First-principles data

At the r2SCAN level, As1 Ca1 P2 (space group P-1) shows an E_f of -0.72 eV atom⁻¹.
At the r²SCAN+rVV10 level, Sb3 Se6 Y1 (space group P21/m) shows an E_f of -0.74 eV atom⁻¹.
At the HSE06 level, Mg2CdO3 (space group P-3m1) shows an E_f of -2.16 eV atom⁻¹.
At the r2SCAN level, B1 Fe2 Ni1 (space group I-4) shows an E_f of -0.16 eV atom⁻¹.
According to r2SCAN, Co4 Fe1 (space group I4/m) has an E_f of 0.00 eV atom⁻¹.
According to r2SCAN, B1 Gd3 O3 S3 (space group P-1) has an E_f of -2.83 eV atom⁻¹.
At the r2SCAN level, As1 Mn1 Ni6 (space group P4/mmm) shows an E_f of -0.17 eV atom⁻¹.
According to r2SCAN, B2 Co5 Si1 (space group I4/mcm) has an E_f of -0.25 eV atom⁻¹.
According to r2SCAN, C1 Cr2 Si2 Y1 (space group P4/mmm) has an E_f of -0.45 eV atom⁻¹.
According to r2SCAN, Tb4Mg3Co2 (space group P2/m) has an E_f of -0.12 eV atom⁻¹.
According to r2SCAN, Ni2ScSbO6 (space group R3) has an E_f of -2.00 eV atom⁻¹.
At the r2SCAN level, B2 C1 La1 (space group R-3m) shows an E_f of -0.52 eV atom⁻¹.